We ran PBE+U on MgPbO2 (space group No. 99) (at 3 GPa) and found that its theoretical bandgap is 1.52 eV.